{"compound": "triclinic Hg₇Se₂Te₅", "space_group": "P1, triclinic", "system": "vanadium-on-Hg substitution (site 5 of 7), 1 in every 14 substituted", "method": "r2SCAN+D3(BJ)-ATM", "substitution energy [eV]": -0.37}
{"compound": "rhombohedral Sc₂SbS", "space_group": "R3̄m, rhombohedral", "system": "O-on-S substitution, 1 in every 7 substituted", "method": "r2SCAN meta-GGA", "substitution energy [eV]": -0.31}
{"compound": "tetragonal Ba₃SiO₅", "space_group": "I4/mcm, tetragonal", "system": "Lu-on-Ba substitution (8-fold site), 1 in every 12 substituted", "method": "GGA-PBEsol", "substitution energy [eV]": 1.34}
{"compound": "ScHfPd6", "space_group": "P4/mmm", "system": "Au substituting for Pd (next to 4 Hf and 8 Pd), 1 in 24", "method": "GGA-PBEsol", "remark": "doubtful", "substitution energy [eV]": 0.17}
{"compound": "hexagonal AlB₂P₃", "space_group": "P6₃mc, hexagonal", "system": "Ga-on-B substitution (site 2 of 2), 1 in every 16 substituted", "method": "HSE06 hybrid DFT", "substitution energy [eV]": 0.37}
{"compound": "rhombohedral TaLaBa₂O₆", "space_group": "R3̄, rhombohedral", "system": "Pt-on-Ta substitution, 1 in every 4 substituted", "method": "MACE-MPA-0+D3(BJ) (machine-learned potential)", "substitution energy [eV]": 8.70}
{"compound": "monoclinic ordered Sn₀.₅Ge₂.₅C", "space_group": "Cm, monoclinic", "system": "N-on-C substitution (next to 2 Ge and 2 Sn), 1 in every 8 substituted", "method": "PET-MAD-S 1.6 (machine-learned potential)", "substitution energy [eV]": -0.55}
{"compound": "A15 W", "system": "substitutional Na atom (14-fold site), 1 in every 32 substituted", "method": "r2SCAN+SOC", "remark": "doubtful: it includes the strain energy of another functional's geometry", "substitution energy [eV]": 4.40}
{"compound": "Mg2Cd4Se3Te3", "space_group": "Cm", "system": "Sb substituting for Mg (next to 3 Se and 1 Te), 1 in 6", "method": "r2SCAN meta-GGA", "substitution energy [eV]": 3.72}
{"compound": "orthorhombic NiCuLaGe₂", "space_group": "Cmme, orthorhombic", "system": "Al-on-Ge substitution (5-fold site), 1 in every 12 substituted", "method": "r2SCAN meta-GGA", "substitution energy [eV]": 0.72}
{"compound": "trigonal Fe₂Si", "space_group": "P3̄m1, trigonal", "system": "Ge-on-Si substitution, 1 in every 12 substituted", "method": "HSE06 hybrid DFT", "remark": "doubtful: it includes the strain energy of another functional's geometry", "substitution energy [eV]": 0.58}
{"compound": "hexagonal GaNbTiC", "space_group": "P6̄m2, hexagonal", "system": "Hf-on-Nb substitution, 1 in every 8 substituted", "method": "HSE06 hybrid DFT", "substitution energy [eV]": -0.10}
{"compound": "orthorhombic NaKS", "space_group": "Pnma, orthorhombic", "system": "Br-on-S substitution, 1 in every 8 substituted", "method": "DFT-LDA", "remark": "doubtful: it includes the strain energy of another functional's geometry", "substitution energy [eV]": 0.86}
{"compound": "Zr4FeNi", "space_group": "I422", "system": "Cu substituting for Ni, 1 in 4", "method": "SevenNet-0 (machine-learned potential)", "substitution energy [eV]": 0.81}
{"compound": "rhombohedral Ti₃Sc₅N₈", "space_group": "R3̄m, rhombohedral", "system": "Ta-on-Sc substitution (site 3 of 3), 1 in every 10 substituted", "method": "HSE06 hybrid DFT", "remark": "doubtful: it includes the strain energy of another functional's geometry", "substitution energy [eV]": 1.96}
{"compound": "cubic AlAu₂Hf₃", "space_group": "Fd3̄m, cubic", "system": "Ag-on-Au substitution, 1 in every 8 substituted", "method": "mBEEF", "remark": "doubtful: it includes the strain energy of another functional's geometry", "substitution energy [eV]": 1.19}